Q: What does DD-r2SCAN give for a Ru atom occupying a Cd lattice site (Ru_Cd) in zinc-blende CdTe (F-43m) (net spin moment: 1 μB for charge +1, 2 μB for charge 0, metastable defect configuration for charge 0) (remark: a lower electronic state was found; such values missed their lab check)?
A: The vertical emission energy for radiative capture of an electron by the defect in charge state +1 is 0.84 eV, the vertical optical transition energy for electron ionization at q = 0 is 1.42 eV, the E_em^vert (h⁺ capture, initial q = 0) is 0.38 eV and the E_opt (vertical), hole photoionization to the valence band from charge +1 is 0.96 eV.

Task: estimate the collision theory for hard spheres 5 Å across result for the gas-phase oxidative addition Ir(EtCp)(CO) + SiH4 → IrH(EtCp)(SiH3)(CO) (remark: not checked against measurements; no saddle was found, and the real rate may be far lower; needs a change of spin, so may be far slower; another path, which needs no crossing of spins, may set the rate; may be far slower at low pressure).
Answer: common logarithm of an upper bound on the second-order rate constant in cm³/molecule/s (100 °C, singlet reaction path, infinite-pressure limit) -9.4, common logarithm of an upper bound on the second-order rate constant in cm³/molecule/s (200 °C, singlet reaction path, infinite-pressure limit) -9.3, common logarithm of an upper bound on the second-order rate constant in cm³/molecule/s (300 °C, singlet reaction path, infinite-pressure limit) -9.3 and common logarithm of an upper bound on the second-order rate constant in cm³/molecule/s (400 °C, singlet reaction path, infinite-pressure limit) -9.3

Task: estimate the PBEsol on HSE06 geometries result for substitutional bismuth on the aluminum site in corundum (aluminum oxide) (charge +1, spin 1/2, about C3 symmetry, nucleus: Al with 6 O at 1.82 to 2.00 Å, 3.43 Å from the atom with the most spin, mean of 3 alike).
Answer: aluminum-27 nuclear quadrupole coupling eQV_zz/h -4.53 MHz and Voronoi atomic spin population ρ 0.000 electrons

Q: What does DFT (r2SCAN) give for an Al vacancy near the interface of a SiO2 layer on the polar faces of Al0.25Ga0.75N (0.6 Å into the Al0.25Ga0.75N from interface 1, the metal face, (0001), of Al0.25Ga0.75N against SiO2, at a site bonded to 3 N + 1 O) (remark: one site in one model; a metastable level in HSE06; includes a wider rearrangement of the stack; a broken-symmetry spin state; the same calculation in HSE06 missed its lab check)?
A: The (+1/0) charge transition level above the VBM of Al0.25Ga0.75N is 1.19 eV.

Task: estimate the rev-vdW-DF2//r2SCAN+rVV10 result for the reaction 1/2 H2(g) → H(surface) on GaAs(110) + 8.9 H/nm² (adsorbed on the bare surface) (periodic surface cell, 1.35 nm² in area) (remark: r2SCAN+rVV10 missed its lab check on metals).
Answer: integral reaction energy at this coverage, averaged from zero coverage -0.08 eV and mean reaction energy between 5.9 nm⁻² and this coverage -0.13 eV

Task: estimate the HISS result for O vacancy with added S near the amorphous HfO2/amorphous InGaZnO4 interface (a-HfO2 side of interface 1, d = 0.0 Å) (remark: one site in one model; includes a wider rearrangement of the stack; a lower structure may be missing; not checked against measurements).
Answer: sulfur binding energy (positive when bound, relative to the free atom) for a charge-conserving reaction at q = +2 2.34 eV and binding energy of S relative to a free S atom (positive if bound), Fermi level at the CBM of amorphous InGaZnO4 4.19 eV

Q: What does r2SCAN+rVV10//rev-vdW-DF2 give for decomposition of SiH3Cl* to SiH2Cl* + H* on Ni/Si-terminated NiSi(111) preloaded with 1.9 (Cp)/nm² (slab area 1.54 × 10⁻¹⁴ cm² per cell) (remark: the same calculation in rev-vdW-DF2 missed its lab check on clean surfaces' barriers; the surface itself rearranges; it binds differently on the clean surface; the clean surface's cell may differ in width; the clean surface's value is doubtful)?
A: The transition-state energy relative to that on the clean surface, both referenced to the gas phase is -0.25 eV.

Task: estimate the RPBE//r2SCAN+rVV10 result for the etch step (*Si)SiI3 + HI(g) → *SiH + SiI4(g) (HI breaking the last Si-Si back bond; once the site has reacted with 2 HI) on Si(111):H (1 H per top Si) (simulation box with 1.15 nm² in-plane area) (remark: not checked against measurements; may include the relief of strain in an etched pit; other bonds change too).
Answer: reaction energy before product desorption (relative to isolated reactants) -1.17 eV

Q: What does DFT (r2SCAN) give for In on Ni's site in amorphous Ni50Ta50 (mean over sites) (remark: not checked against measurements; a learned potential made the glass; some hops end in hardly any well; only 1 site gave a value; sites were chosen for an easy hop of the host's atom)?
A: The migration barrier into a neighboring Ni vacancy is 2.96 eV.

Q: What does DFT (r2SCAN) give for an Y atom occupying a Ge lattice site (Y_Ge) in α-quartz GeO2 (in the q = -1 charge state)?
A: The ⟨q_Bader⟩ over 2 O atoms at 3.7 Å from the defect centre is -1.26 e and the Bader effective charge of an individual O atom at a distance of 4.0 Å from the defect center is -1.27 e.

Q: What does DFT (r2SCAN) give for the 13 O atoms (those within 4 Å of the defect) at interstitial H (charge -1; as H on metal; nearest metals Zn at 1.6 Å, Zn at 1.7 Å, Ga at 3.2 Å, Ga at 3.2 Å and Ga at 3.5 Å) in amorphous GaZnO_x (Ga/Zn = 1/1) (remark: not checked against measurements; a learned potential made the glass; usually not the lowest form at this charge; includes a lasting rearrangement of the glass; without the cell's charged background, about 0.2 eV higher per unit of positive charge)?
A: The average defect-induced change in the initial-state O 1s binding energy of the same atoms is 0.00 eV.

Q: What does HSE06 on r2SCAN geometries give for an O atom (bonded to 3 In and 1 Ga; 3.21 Å from the defect) at interstitial H (charge -1; as H on metal; nearest metals In at 1.8 Å, In at 1.9 Å, In at 3.0 Å, In at 3.1 Å and In at 3.1 Å) in amorphous InGaO_x (In/Ga = 3/1) (remark: such values missed their lab check; a learned potential made the glass; usually not the lowest form at this charge)?
A: The C_Q (e²qQ/h) of ¹⁷O is 1.57 MHz.

Task: estimate the HSE06 on r2SCAN geometries result for a Ga atom (bonded to 4 O at 1.80 to 1.88 Å) in amorphous multicomponent oxide with In, Ga and Zn cations in a mole ratio of 1:2:1 (defect-free, melt-quenched sample 8) (remark: such values missed their lab check; a learned potential made the glass; the sign means little, as η is near 1).
Answer: ⁷¹Ga quadrupolar coupling constant C_Q -20.4 MHz

Q: What does r2SCAN on r2SCAN+rVV10 geometries give for one Xe atom in fluorosilicate glass (SiOF) with 7 atomic percent fluorine (model composition Si36F8O68) (at one cell's bottleneck, in a ring of 10 Si and 10 O atoms, centred 1.55 Å from the nearest atom of the undisturbed glass, closest contact Xe to F 2.80 Å) (remark: not checked against measurements; the glass is a bond-switching model)?
A: The overall permeation barrier along the optimal minimum-energy path (MEP) through the glass, referenced to the isolated gas species is 2.51 eV and the diffusion energy barrier ΔE_diff (top of the easiest pathway through the glass, with the lowest-energy site as zero) is 2.44 eV.

Task: estimate the r2SCAN+rVV10 result for the reaction Nb-O + H2 → Nb-H + H-O of one molecule with one Nb-O bond in amorphous Nb2O5 (at one 1.86 Å bond picked as typical, with the attacked Nb bonded to 6 O, and the leaving O to 2 Nb at an angle of 145° to the bond) (remark: this method missed its lab check on reaction energies; a learned potential made the glass; other bonds change too; the search is unsure in glasses with a metal; reducing the cations instead may be far more favourable; the attacked bond doesn't fully break).
Answer: ΔG of reaction at 25 °C, 1 bar per gas 1.45 eV, ΔG of reaction at 400 °C, 1 bar per gas 1.95 eV and ΔG of reaction at 900 °C, 1 bar per gas 2.63 eV

Task: estimate the DFT (LDA) result for HfO2 in the monoclinic P21/c phase with cation-site fractions of 12.5% Y and 6.25% Ge and a compensating O-site vacancy fraction of 3.12% (zero stress, one Hf26Y4Ge2O62 special quasirandom structure (SQS)) (remark: not checked against measurements).
Answer: tr(ε_∞)/3 4.82

Q: What does spin-polarized r2SCAN+rVV10 on geometries relaxed without spin give for a ferroelectric Pca2_1 Hf0.5Zr0.5O2(001) film sandwiched between Mo(110) electrodes under short-circuit conditions (8 cation planes thick, ordered alloy, bcc Mo strained to fit the film, abrupt single-domain model, polarization counted from cubic fluorite, with Mo in place of all the outermost cations and 1 O added for each outermost cation at its top interface, polarized away from the top interface) (remark: the same calculation in HSE06 missed its lab check; sensitive to spin; the film became distorted at an interface)?
A: The electron SBH at the interface on the tail side of the polarization vector is 2.88 eV, the n-type SBH (polarization into the interface) is 1.41 eV, the hole barrier height for polarization directed away from the interface is 1.74 eV and the depth of the valence-band maximum below the electrode Fermi level (P toward the interface) is 3.21 eV.

Q: What does HSE06 on r2SCAN geometries give for Li interstitial at a threading edge dislocation in Al1 N1 (P63mc) (Burgers vector 1/3⟨11-20⟩, line along [0001], glide plane (1-100), core structure: 4 ring, one defect per 10.0 Å of line) (remark: the same calculation in r2SCAN missed its lab check in Si; the clean core has a lower form, which was corrected for; the core shifts or is rebuilt, so it depends on the defects' spacing)?
A: The dislocation binding energy for a Fermi level 0.5 eV above the valence band maximum, positive if attractive is 1.53 eV and the dislocation binding energy for a Fermi level 3.72 eV above the valence band maximum, positive if attractive is 2.65 eV.

Task: estimate the DFT (PBEsol) result for zinc blende GaN with Li on 8.33% of the cation sites and Si on 16.7% of the cation sites (stress-free, one quasi-random Ga36Si8Li4N48 cell) (remark: not checked against measurements).
Answer: a 4.442 angstrom

Q: What does DFT (r2SCAN) give for an In atom (bonded to 5 O; 3.17 Å from the defect) at interstitial H (charge -1; as H on metal; nearest metals In at 1.7 Å, Ga at 2.4 Å, Ga at 2.9 Å, In at 2.9 Å and In at 3.2 Å) in amorphous multicomponent oxide with In, Ga and Zn cations in a mole ratio of 3:1:1 (remark: not checked against measurements; a learned potential made the glass; usually not the lowest form at this charge; without the cell's charged background, about 0.2 eV higher per unit of positive charge; with the core hole its sign may differ)?
A: The In 1s XPS binding energy shift (initial-state approximation) referenced to the mean of all In sites in the defect-free film is 0.06 eV and the In 1s binding energy shift without final-state effects, relative to the same atom in the absence of the defect is 0.02 eV.

Q: What does DFT (r2SCAN) give for C1 W1 (P-6m2) (WC-type, (11-22)[11-2-3] shear, other stress components relaxed)?
A: The E_strain at shear strain γ = 1.4% is 2.1 meV/atom, the E_strain at shear strain γ = 3.5% is 12.9 meV/atom, the E_strain at shear strain γ = 7% is 50.3 meV/atom, the E_strain at shear strain γ = 10.5% is 110.1 meV/atom, the E_strain at shear strain γ = 14% is 190.1 meV/atom and the E_strain at shear strain γ = 17.5% is 287.6 meV/atom.

Task: estimate the ωB97M-V/SMD//B3LYP-D4 with 12 explicit outer waters and a learned potential's vibrations result for the aqueous conversion of [Co(CH2N5)(H2O)5]²⁺ (octahedral, quintet, ligand bound by 1 ring N) to [Co(CH3N5)(OH)(H2O)4]²⁺ (octahedral, singlet, ligand bound by 1 ring N, protonated at ring N) (balanced by liquid water; ligand, in any protonation state: 5-aminotetrazolate) (remark: not checked against measurements; unsure by about 10 kJ/mol; a ligand is largely a radical, so the oxidation state is only formal).
Answer: standard ΔG at 25 °C 23.0 kJ/mol

Q: What does HSE06 on r2SCAN+rVV10 geometries give for an SnS-type monolayer of Ge2SSe (Ge and S above, Ge and Se below) (uniform polarization reversal at fixed lattice) (remark: not checked against measurements; not at this method's own saddle)?
A: The switching barrier E_b is 571.13 meV per 4-atom cell.

Q: What does r2SCAN+rVV10 give for the band of the O-H stretch of weakly hydrogen-bonded OH bonded to two Hf (one mode per cell) at the reacting site after the step O-H* + SiH3(NSi2H6) → O-SiH3* + disilazane on hydroxylated monoclinic HfO2(-111) with terminal and bridging OH densities of 2.3 and 2.3 nm⁻² respectively (computational cell 1.3 nm² in area) (remark: the product may have lower forms)?
A: The average bond length for the stretching mode is 0.973 angstrom, the longitudinal interatomic force constant (Cartesian IFC) of the bond is 44.6 eV/Å² and the H···O hydrogen-bond length is 2.20 angstrom.

Q: What does r2SCAN ΔSCF on r2SCAN+rVV10 geometries give for a C atom (bonded to 3 C and Sc; one of 2 alike) of intact adsorbed Sc(MeCp)3 on hydroxylated α-cristobalite SiO2(101) (single silanols, 4.9 OH/nm²) (adsorption density 0.61 nm⁻²) (remark: its lab check passed, but had no case like this; partly dissociated, with a bond stretched by over 18%)?
A: The C 1s core-level binding energy (CLBE, from the surface's pre-adsorption vacuum level, aligned to one measured peak) is 289.39 eV.

Task: estimate the HSE06 on r2SCAN geometries result for In-doped Zn2SnO4 (P4122), 6.25% In_Zn, 1.5×10²¹ cm⁻³ (neutral dopants periodically arranged on sites of symmetry 2 with 6-fold oxygen coordination, undoped lattice constants from r2SCAN, SOC omitted) (remark: this method missed its lab check; another form is close in energy, and other methods may prefer it).
Answer: Fermi level position with respect to the valence band edge (E_F − E_v) 4.457 eV, blue shift of the absorption edge 1.230 eV, m*_e,opt 0.440 m0 and unscreened Drude plasma energy 2.20 eV

Task: estimate the optB88-vdW//rev-vdW-DF2 result for atomic O on O-precovered Rh(111) (9.9 O/nm²) (slab area 1.01 × 10⁻¹⁴ cm² per cell) (remark: the same calculation in rev-vdW-DF2 missed its lab check on clean surfaces; the layer rearranges into a higher form than its reference, and a lower one may exist; the search may have missed a lower arrangement of the layer).
Answer: formation energy referenced to gas-phase H2O and H2 1.39 eV and change in adsorption energy relative to the clean surface (positive = weaker binding) 1.24 eV

Q: What does RPBE on r2SCAN geometries give for the recoil ejection of TiF from the surface of initially bare TiN(100), then modified (added F: 8.4 per nm²) (kick along the outward normal to the group TiF as a whole, which has 5 Ti-N bonds to the surface and whose Ti lies 1.77 Å below the highest atom, 0.71 nm² cell at 0 K) (remark: not checked against measurements)?
A: The unrelaxed binding energy of TiF (cost of removal as a neutral unit, all atoms fixed) is 7.37 eV.

Task: estimate the hybrid DFT (HSE06) result for C interstitial (C_i) near the interface, nitrided SiO2 on 4H-SiC polar faces (2.2 Å into the amorphous SiO2 from interface 2, the C face, (000-1), of 4H-SiC against nitrided SiO2, bonded to 1 O + 1 Si at charge +2, bonded to 1 O + 2 Si at charge -2) (remark: one site in one model).
Answer: net spin magnetic moment in charge state +1 1 Bohr magnetons, nearest-neighbour distance of the C atom (C–O), q = +1 1.163 angstrom, intrinsic atomic orbital charge, C atom, q = +1 -0.03 e and peak single-atom spin from Hirshfeld population analysis, on O, in the +1 charge state 0.37 Bohr magnetons

Task: estimate the transition-state theory on RPBE with r2SCAN+rVV10's prefactor result for a single N adatom on Au(111) (remark: the same calculation in r2SCAN+rVV10 missed its lab check on barriers).
Answer: hopping rate per path in the easiest direction at 25 °C 830 s⁻¹, hopping rate per path in the easiest direction at 100 °C 88000 s⁻¹, hopping rate per path in the easiest direction at 250 °C 1.8e+07 s⁻¹ and hopping rate per path in the easiest direction at 400 °C 3.4e+08 s⁻¹

Q: What does DFT (r2SCAN) give for wurtzite-structure GaN containing 25 at.% calcium and 25 at.% germanium relative to total cations (stress-free, one Ga24Ca12Ge12N48 SQS, most favourable unconstrained ferroelectric reversal path identified in a cell of 48 f.u.) (remark: not checked against measurements)?
A: The ferroelectric switching energy barrier is 60.7 meV per formula unit.

Q: What does r2SCAN+rVV10 give for a surface Zn atom (bonded to 4 O; 1.3 Å below the adsorbate-free surface's top heavy atom) beside the adsorbed product of the step OH* + HCOOH → O2CH* + H2O on (0001) face of wurtzite-structure ZnO after hydroxylation, carrying 5.6 OH bridges per nm² (adsorption density 0.92 nm⁻²) (remark: the slab has an unscreened polarization field; the product may have lower forms)?
A: The d_min(Zn–O) is 1.96 angstrom and the longest Zn–O bond length is 2.11 angstrom.